Calculated properties

K2TaCl6 (space group Fm-3m) by r2SCAN+rVV10 → linear pressure coefficient of E$_g$ -64.2 meV/GPa, computed volumetric deformation potential of the energy gap 1.29 eV, computed logarithmic volume derivative of the minimum direct bandgap 0.40 eV, volume scaling exponent of the magnetic moment 0.04, incompressibility K 20.2 GPa
hexagonal Nb$_5$Si$_3$B (space group P6$_3$/mcm, #193) by r2SCAN → CIELAB lightness 78, CIELAB a* 0.00, CIELAB b* (+ yellow, − blue) 5, C* 5
tetragonal AlInHfSc (space group P4mm, #99) by r2SCAN → Sc 3d PDOS at E$_F$ (states/eV/Sc atom) 1.04, Hf 5d PDOS at E$_F$ (states/eV/Hf atom) 0.98, In 5s PDOS at E$_F$ (states/eV/In atom) 0.013, In 5p PDOS at E$_F$ (states/eV/In atom) 0.25, Al 3p PDOS at E$_F$ (states/eV/Al atom) 0.20
pseudobrookite TiGa$_2$O$_5$ by r2SCAN → electron effective mass along c 1.1 m₀, electron effective mass along the b axis 2.1 m₀, a-axis electron effective mass 2.4 m₀
orthorhombic ordered W$_{0.5}$Mo$_{0.5}$C (space group Imm2, #44) by r2SCAN → imaginary dielectric function ε$_2$ (interband only) at 3 eV 21, imaginary dielectric function ε$_2$ (interband only) at 5 eV 13
orthorhombic ordered Hg$_{0.5}$Zn$_{0.5}$S (space group Pmc2$_1$, #26) by r2SCAN → CBM effective mass 0.13 m₀
rhombohedral GdKPo$_2$ (space group R$\bar{3}$m, #166) by r2SCAN+rVV10 → magnitude of e²qQ/h at the Gd site 1.35 MHz, Gd NQR frequency ν$_{NQR}$ (highest line) 0.715 MHz, electric field gradient V$_{zz}$ at Po 0.074 ×10²¹ V/m², asymmetry parameter η of the Po EFG tensor 0.95
NiAs-type aluminum arsenide by r2SCAN → bulk elastic modulus 93 GPa; vs experiment: bulk modulus 73 GPa (NiAs type, high-pressure phase, extrapolated to zero pressure, EDXD)
orthorhombic Ga$_4$LaCa$_2$ (space group Immm, #71) by r2SCAN → magnitude of e²qQ/h at the La site 19.2 MHz, La NQR frequency ν$_{NQR}$ (highest line) 4.09 MHz
monoclinic C$_5$H$_4$AgF$_3$N$_2$O$_3$S (space group C2/c, #15) by r2SCAN+rVV10 → Bader volume averaged over F sites 15.1 Å3
rhombohedral NpTeO$_6$ (space group R$\bar{3}$, #148) by r2SCAN → electric field gradient V$_{zz}$ at Te -0.76 ×10²¹ V/m², asymmetry parameter η of the Te EFG tensor 0.00, electric field gradient V$_{zz}$ at O 11.7 ×10²¹ V/m², asymmetry parameter η of the O EFG tensor 0.17, magnitude of e²qQ/h at the O site 7.26 MHz, O NQR frequency ν$_{NQR}$ (highest line) 2.17 MHz
cubic ordered SrHf$_{0.5}$Ti$_{0.5}$O$_3$ (space group Fm$\bar{3}$m, #225) by r2SCAN → electron DOS effective mass 2.5 m₀, effective density of states for electrons at T = 300 K 9.9e+19 per cm³, energy separation to the next conduction band 0.00 eV, hole effective mass 1.9 m₀, hole DOS effective mass 5.6 m₀, 300 K effective density of valence-band states N$_V$ 3.3e+20 per cm³
tetragonal TaCrPdO$_6$ (space group P4$_2$nm, #102) by r2SCAN+U → CBM effective mass 1.20 m₀
orthorhombic ScMnTlS$_3$ (space group Cmcm, #63) by r2SCAN → largest local spin moment inside an integration sphere 3.90 μB
Zr11Ir4Zn9 (space group Cmmm) by r2SCAN → Bader volume averaged over Zr sites 15.8 Å3, Bader volume averaged over Ir sites 23.9 Å3, Bader volume averaged over Zn sites 19.5 Å3
monoclinic Pt$_2$Ni$_5$Co$_2$ (space group C2/m, #12) by r2SCAN → magnetic moment at the Co site 2.10 μB, magnetic moment at the Pt site 0.33 μB
triclinic ordered AuIn$_{0.5}$Ga$_{1.5}$ (space group P$\bar{1}$, #2) by r2SCAN → formation enthalpy -0.1 eV/atom
YTa3O9 (space group Pnma) by r2SCAN with spin–orbit coupling → valence-band spin splitting 0.00 meV, linear-in-k valence-band spin-splitting parameter 0.00 eV Å, energy separation of the spin-split conduction bands 0.00 meV, linear spin-splitting coefficient of the conduction band 0.00 eV Å
triclinic C$_{30}$H$_{22}$F$_{10}$N$_2$O$_4$ (space group P$\bar{1}$, #2) by r2SCAN+rVV10 → occupation n_2p per N atom 3.5, centroid of the occupied N 2p PDOS (E$_{VBM}$ = 0) -6.27 eV, occupation n_2p per F atom 5.2, centroid of the occupied F 2p PDOS (E$_{VBM}$ = 0) -6.35 eV
La4ScTe7 (space group Cm) by r2SCAN+rVV10 → formation enthalpy -1.8 eV/atom
Pb2IF3 (space group Cmcm) by r2SCAN → a-axis electron effective mass 0.42 m₀, electron effective mass along c 0.43 m₀, electron effective mass along the b axis 0.59 m₀
orthorhombic Al$_9$Rh$_2$La$_3$ (space group Immm, #71) by r2SCAN → reflectivity at 450 nm 53 %, reflectivity at 550 nm 55 %, reflectivity at 633 nm 56 %, reflectivity at 650 nm 56 %
cubic RhCeNaH$_6$ (space group F$\bar{4}$3m, #216) by r2SCAN → electric field gradient V$_{zz}$ at Na 0.00 ×10²¹ V/m², electric field gradient V$_{zz}$ at H 0.65 ×10²¹ V/m², asymmetry parameter η of the H EFG tensor 0.46, magnitude of e²qQ/h at the H site 0.045 MHz, H NQR frequency ν$_{NQR}$ (highest line) 0.039 MHz
orthorhombic ZnNiFe$_2$N (space group Cmmm, #65) by r2SCAN → computed energy band gap 0.0 eV